Simulation summary

formula; symmetry; method; remark; energy of mixing from WO3 and MoO3 in the P6/mmm structure [meV/atom]
MoW2O9; Cmmm; PBE; doubtful: the cell and its end members may not have kept one structure; 0.963